{"formula": "H2O on bare alpha-Al2O3(0001)", "case": "coverage 0.73 per nm², intact", "xc": "RPA+rSE@PBEsol//r²SCAN+rVV10", "adsorption energy, negative when adsorption is favourable [eV]": -1.36}
{"formula": "Si(nPr)Cl3 adsorbed on amorphous SiO2 with 2.1 OSiMe3 and 2.1 OH per nm²", "case": "coverage 0.69 per nm², intact", "xc": "HSE06-D3//r²SCAN+rVV10", "remark": "not checked against measurements; distant slab atoms move, so it may depend on the cell's size; one small patch, and a learned potential made the glass; the surface is metastable, as it has a lower form", "adsorption energy, negative when adsorption is favourable [eV]": -0.77}
{"formula": "RuO4 adsorbed on bare RuAl(110)", "case": "coverage 1.00 per nm², intact", "xc": "rev-vdW-DF2", "remark": "the same calculation in r2SCAN+rVV10 missed its lab check; partly dissociated, with a bond stretched by over 18%; at best metastable, as a reacted form is lower in r2SCAN+rVV10", "adsorption energy, negative when adsorption is favourable [eV]": -5.37}
{"formula": "HCl on the fully Si–H terminated Si(111) surface", "case": "coverage 0.87 per nm², intact", "xc": "RPA@PBEsol//r²SCAN+rVV10", "remark": "not checked against measurements", "adsorption energy, negative when adsorption is favourable [eV]": -0.07}
{"formula": "atomic Cl adsorbed on β-Si3N4(0001) with 6.0 Cl and 6.0 NH per nm²", "case": "coverage 0.67 per nm²", "xc": "RPBE-D3//r²SCAN+rVV10", "remark": "not checked against measurements", "adsorption energy, negative when adsorption is favourable [eV]": -0.30, "Ead referenced to 0.5 Cl2 [eV]": 0.99}
{"formula": "AlMe2Cl adsorbed on bare monoclinic HfO2(-111)", "case": "coverage 0.76 per nm², intact", "xc": "HSE06-D3//r²SCAN+rVV10", "remark": "not checked against measurements; counts from the monomer, though the vapour can be largely dimers", "adsorption energy, negative when adsorption is favourable [eV]": -3.08}
{"formula": "GeH4/O-terminated TiN(111), the O filling every site of the would-be next N layer", "case": "coverage 1.08 per nm², intact", "xc": "r²SCAN+rVV10", "remark": "not checked against measurements; an idealized termination", "adsorption energy, negative when adsorption is favourable [eV]": -0.22}
{"formula": "F adatom on Ru(0001) already carrying 9.8 NH species/nm²", "case": "1.02 nm² cell", "xc": "rev-vdW-DF2", "remark": "this method missed its lab check on clean surfaces; the layer rearranges into a higher form than its reference, and a lower one may exist", "surface binding energy of the adsorbate, Eb (negative if bound) [eV]": -4.26, "shift in adsorption energy vs. the clean surface (positive if weaker) [eV]": 0.02}